formula & symmetry & case & functional & E$_{form}$ [eV] \\
\hline
Pt2Ni2GeSi & P4mm & neutral Si vacancy, 24-atom cell, from the pure elements & r²SCAN & 2.97 \\